Simulation summary

Crystal & Symmetry & System & Theory & Remark & Surface energy [J/m2] \\
\hline
(11$\bar{2}$0)-oriented Pb$_{2}$STe surface & R3m & thickness t = 10.6 Å & r²SCAN+rVV10+SOC & doubtful: it includes the strain energy of another functional's geometry & 0.4 \\
MgPtGa3 & I4mm & (100) surface, 7.6 Å film & PBEsol & - & 1.0 \\
(110)-oriented FeCo$_{2}$Ni surface & P4mm & thickness t = 3.5 Å & HSE06 & doubtful: it includes the strain energy of another functional's geometry & 1.8 \\
(11$\bar{2}$0)-oriented VNbCSn surface & P$\bar{6}$m2 & thickness t = 7.9 Å & HSE12 & doubtful: it includes the strain energy of another functional's geometry & 2.0 \\
(001)-oriented tetragonal yttrium dicarbide surface & I4/mmm & thickness t = 12.3 Å & r²SCAN & - & 1.1 \\
(110)-oriented BaSr$_{3}$Zn$_{2}$ surface & P4mm & thickness t = 11.1 Å & PET-OMat-S (machine-learned potential) & - & 0.3 \\
(100)-oriented Ag$_{2}$ZnIn surface & I4/mmm & thickness t = 4.1 Å & LDA & doubtful: it includes the strain energy of another functional's geometry & 1.0 \\
(100)-oriented Rb$_{2}$PdN$_{2}$O$_{4}$Cl$_{2}$ surface & Cmce & thickness t = 7.6 Å & PET-OMat-S (machine-learned potential) & - & 0.1 \\
Ni2AlP & P21/c & (010) surface, 8.2 Å film & HSE06 & doubtful: it includes the strain energy of another functional's geometry & 1.6 \\
(001)-oriented PtNi$_{2}$ surface & Cmcm & thickness t = 9.2 Å & MEAM (force field) & - & 2.0 \\
(001)-oriented ZrGe$_{3}$ surface & Cmcm & thickness t = 7.6 Å & HISS & doubtful: it includes the strain energy of another functional's geometry & 1.1 \\
(001)-oriented Nb$_{4}$O$_{5}$ surface & P4$_{2}$/nmc & thickness t = 7.2 Å & PBEsol & - & 2.1 \\